Computed values

## (312̄)-oriented monoclinic Nb₄TiC₄ surface [C2/m, monoclinic]
the study of adsorption in HSE06+D4 (starting from r2SCAN's structures) results
adsorption energy of H by HSE06+D4: -1.047 eV

## (211)-oriented tetragonal Ta₃Si₂ surface [P4/mbm, tetragonal]
the study of adsorption in HSE06+D4 (starting from r2SCAN's structures) results
adsorption energy of H by HSE06+D4: -1.18 eV
adsorption energy of S by HSE06+D4: -3.45 eV
adsorption energy of H less that of S by HSE06+D4: 2.27 eV

## (0001)-oriented rhombohedral As₂Te₂Se surface [R3̄m, rhombohedral]
the study of adsorption in HSE06+D4 (starting from r2SCAN+rVV10's structures) results
adsorption energy of H by HSE06+D4: 1.21 eV

## (210)-oriented orthorhombic barium manganate surface [Pnma, orthorhombic]
the study of adsorption in HSE06+D4 (starting from r2SCAN's structures) results
adsorption energy of H by HSE06+D4: -1.90 eV

## NbIrSi [Pnma], (210) surface
the study of adsorption in HSE06+D4 (starting from r2SCAN's structures) results
adsorption energy of H by HSE06+D4: -0.98 eV

## (001)-oriented tetragonal Bi₂Ca₄O surface [I4/mmm, tetragonal]
the study of adsorption in HSE06+D4 (starting from r2SCAN+rVV10's structures) results
remark: at this coverage
adsorption energy of H by HSE06+D4: 1.29 eV

## KPd4Sn2 [I4/mcm], (110) surface
the study of adsorption in HSE06+D4 (starting from r2SCAN's structures) results
adsorption energy of H by HSE06+D4: -0.97 eV
adsorption energy of CO by HSE06+D4: -2.09 eV
adsorption energy of H less that of CO by HSE06+D4: 1.12 eV

## (130)-oriented orthorhombic AlNb₄C₂ surface [Cmcm, orthorhombic]
the study of adsorption in HSE06+D4 (starting from r2SCAN's structures) results
adsorption energy of H by HSE06+D4: -1.51 eV
adsorption energy of Cl by HSE06+D4: -2.93 eV
adsorption energy of H less that of Cl by HSE06+D4: 1.42 eV

## Ba2CaO3 [P-3m1], (10-12) surface
the study of adsorption in HSE06+D4 (starting from r2SCAN's structures) results
adsorption energy of H by HSE06+D4: 0.19 eV

## Cu2CdSiSe4 [Pmn21], (010) surface
the study of adsorption in HSE06+D4 (starting from r2SCAN's structures) results
adsorption energy of H by HSE06+D4: 1.49 eV

## (011̄2)-oriented 3R-silver indium oxide surface
the study of adsorption in HSE06+D4 (starting from r2SCAN's structures) results
remark: at this coverage
adsorption energy of H by HSE06+D4: -0.197 eV